Task: estimate the DFT-PBE result for a (111) slab of cubic protactinium (Pa) in Fm-3m.
Answer: γ_surf 1.61 J/m²

Task: estimate the r2SCAN+rVV10 result for tetragonal V2ThHgO8 in I-4m2.
Answer: hole effective mass in the heaviest direction 9.60 m_0, separation ΔE between the top valence band and the next lower band at the hole band edge 0.12 eV, smallest splitting between the lowest and next conduction bands near the conduction band minimum 0.43 eV and smallest energy separation to the next band among states near the valence band maximum 0.03 eV

Task: estimate the VASP (PBEsol with hybrid band edges) result for CuI:Na ([Na] = 10^16.5 cm⁻³, growth temperature 340 °C, anion share 0.75).
Answer: log₁₀(p/cm⁻³) 19.11, log10 of the compensating charge density in cm⁻³ 18.03, log₁₀ of the solute saturation concentration in cm⁻³ 17.19 and chemical-potential supersaturation -0.0842 eV

Q: What does DFT-r2SCAN give for ScNiP in P63/mmc?
A: The V/N is 14.7 Å^3/atom.

Task: estimate the DFT-HSE06 result for CsAcBe4N4 in P4/nbm.
Answer: calculated Eg 2.16 eV

Task: estimate the r2SCAN+rVV10 result for cubic SnNiTh in F-43m.
Answer: calculated density 9.74 g cm⁻³, energy above the lowest-energy combination of other phases -93 meV atom⁻¹ and cohesive energy (E_coh) 5.67 eV/atom

Q: What does r2SCAN+rVV10 give for TlO(NO3) in Pcca?
A: The V/N is 11.5 Å^3/atom.

Q: What does DFT-r2SCAN give for trigonal Ca4Li2O5 in P-3m1?
A: The V/N is 12.3 Å^3/atom.

Task: estimate the DFT-HSE06 result for enargite-type copper thiophosphate.
Answer: calculated direct band gap 2.34 eV

Task: estimate the DFT code (PBEsol) result for Si: silicon with 3 O and 1 Si added, structure 2a663f.
Answer: E − E_initial -1.83 eV

Q: What does r2SCAN+rVV10 give for tetragonal Nb3Sr2Ba2O10 in I4/mmm?
A: The calculated density is 6.18 g cm⁻³, the cohesive energy (E_coh) is 6.52 eV/atom and the DOS at EF is 0.23 per eV per atom.

Task: estimate the DFT-r2SCAN result for tetragonal ThNiN2 in P4/mmm.
Answer: calculated density 10.46 g cm⁻³, energy above the lowest-energy combination of other phases 17 meV atom⁻¹, cohesive energy (E_coh) 6.11 eV/atom and DOS at EF 0.31 per eV per atom